formula, case, theory, remark, result
Cl-modified Mo(110) (7.2 Cl nm⁻² added to the bare surface), "recoil ejection of MoCl from the surface, whole MoCl group kicked away from the surface along its normal, ligands shared with neighbours included, 10 Mo-Mo, 1 Mo-Cl and 2 Cl-Mo surface bonds, Mo 1.90 Å below the topmost atom, 0.84 nm² slab cell at 0 K, single trajectory, 10.42 eV recoil", r2SCAN molecular dynamics, -, potential energy gain after 14.59 fs 1.32 eV; potential energy gain after 30 fs 3.19 eV; potential energy gain after 44.56 fs 3.79 eV; potential energy gain after 67.12 fs 5.25 eV; potential energy gain after 88.94 fs 6.34 eV; potential energy gain after 115.12 fs 7.37 eV
clean monoclinic HfO2(-111) surface, "one impact of a neutral 50 eV Kr atom, normal impact, aimed 0.1 Å from the top Hf atom, perpendicular distances of the path 1.69 Å to O level with the top and 0.10 Å to Hf 0.9 Å below the top, slab temperature 0 K, depth zero at the host's highest atom, positive into the slab, negative above", r2SCAN molecular dynamics, "one trajectory, not a mean", potential energy gain after 40.2 fs 11.19 eV; potential energy gain after 55.8 fs 10.29 eV; potential energy gain after 70.2 fs 18.10 eV; potential energy gain after 83.5 fs 21.36 eV; potential energy gain after 125.4 fs 27.05 eV; potential energy gain after 459.2 fs 16.14 eV
"α-cristobalite SiO2(101) with 4.9 single silanols per nm², after adding 4.9 HCl per nm²", "one impact of a neutral 25 eV Ar atom, incident along the normal, on a line that passes 1.69 Å from H 0.7 Å above the top and 1.79 Å from O at the top, slab at 0 K, depths below the host's highest atom, negative above it", r2SCAN molecular dynamics, "one trajectory, not a mean", potential energy gain after 36.9 fs 2.21 eV; potential energy gain after 43.1 fs 3.32 eV; potential energy gain after 66.5 fs 14.02 eV; potential energy gain after 147.5 fs 9.73 eV; potential energy gain after 210.5 fs 8.50 eV; potential energy gain after 277.7 fs 6.15 eV
H-modified Cu(111) (1.5 H nm⁻² added to the bare surface), "recoil ejection of Cu from the surface, kick along the outward normal to Cu, 9 Cu-Cu and 1 Cu-H bonds to the surface, 0.96 Å below the highest atom, 0.66 nm² cell at 0 K, one trajectory at 4.851 eV recoil", r2SCAN molecular dynamics, -, potential energy gain after 13.99 fs 0.32 eV; potential energy gain after 27.19 fs 0.86 eV; potential energy gain after 42.59 fs 1.61 eV; potential energy gain after 60.19 fs 2.48 eV; potential energy gain after 82.19 fs 3.35 eV; potential energy gain after 108.59 fs 3.96 eV
"rearranged form of amorphous Al2O3 with OH, then modified (OH replaced by Cl: 5.4 per nm²)", "recoil ejection of AlCl from the surface, kick along the outward normal to the group fragment of 1 Al and 1 Cl as a whole with ligands that it shared with its neighbours, which has 3 Al-O and 1 Cl-Al bonds to the surface and whose Al lies 3.80 Å below the highest atom, 1.11 nm² cell at 0 K, one trajectory after a recoil of 28.84 eV", r2SCAN molecular dynamics, a learned potential made the glass, potential energy gain after 47.98 fs 13.34 eV; potential energy gain after 56.17 fs 14.03 eV; potential energy gain after 64.92 fs 14.67 eV; potential energy gain after 73.92 fs 14.90 eV; potential energy gain after 84.36 fs 15.09 eV; potential energy gain after 94.08 fs 15.17 eV
"Si(100)-(2×1), with one F on each dimer atom", "recoil ejection of Si from the surface, kick along the outward normal to the Si atom, which has 4 Si-Si bonds to the surface and lies 2.71 Å below the highest atom, 1.18 nm² cell at 0 K, one trajectory after a recoil of 13.61 eV", r2SCAN molecular dynamics, -, potential energy gain after 55.36 fs 8.41 eV; potential energy gain after 67.39 fs 9.06 eV; potential energy gain after 78.66 fs 9.64 eV; potential energy gain after 93.81 fs 9.93 eV; potential energy gain after 110.54 fs 10.41 eV
a-InGaZnO4 with OH (reconstructed) + 0.9 HF nm⁻², "recoil ejection of GaF from the surface, 13.96 eV of recoil energy imparted along the outward normal to the entire GaF moiety, attached via 4 Ga–O bonds with its Ga lying 1.70 Å beneath the topmost atom, 1.16 nm² simulation cell, 0 K, single run", r2SCAN molecular dynamics, a learned potential made the glass, potential energy gain after 95.8 fs 7.31 eV; potential energy gain after 122.51 fs 8.30 eV; potential energy gain after 148.01 fs 8.38 eV; potential energy gain after 170.51 fs 8.59 eV; potential energy gain after 196.01 fs 9.26 eV
"initially bare TiN(100), after 11.2 exchanges per nm² of N for 2 O", "one impact of a neutral 25 eV Ar atom, incident along the normal, aimed at a point 0.1 Å from the highest Ti atom, on a line that passes 0.10 Å from Ti at the top and 1.69 Å from O 0.4 Å above the top, slab at 0 K, depths below the host's highest atom, negative above it", r2SCAN molecular dynamics, "one trajectory, not a mean", potential energy gain after 1.2 fs -0.02 eV; potential energy gain after 7.1 fs -0.04 eV; potential energy gain after 13 fs -0.02 eV; potential energy gain after 18.9 fs 0.78 eV; potential energy gain after 26.2 fs 10.76 eV; potential energy gain after 28.8 fs 15.83 eV